Calculated properties

[r²SCAN+rVV10] La8GeSb5 in I-4: per-atom electron population of the occupied Ge(4p) states = 3.0, Ge 4p-band center vs. EF (occupied states) = -1.59 eV, per-atom electron population of the occupied Sb(5s) states = 1.5, Sb 5s-band center vs. EF (occupied states) = -9.28 eV, per-atom electron population of the occupied Sb(5p) states = 3.6, Sb 5p-band center vs. EF (occupied states) = -2.56 eV